DFT results

Task: estimate the r2SCAN meta-GGA result for substitutional Ga on the Al site at the Sb-core 90° Shockley partial in AlSb in F-43m (Burgers vector 1/6⟨112⟩, line along ⟨110⟩, glide plane (111), core structure: glide set, with the double-period reconstruction, one defect per 17.5 Å of line).
Answer: dNN(Ga), bulk, q = 0 2.67 Å, Löwdin partial charge of Ga in the bulk for the 0 charge state -0.16 e and V_rel in bulk (charge state 0) -1.2 Å^3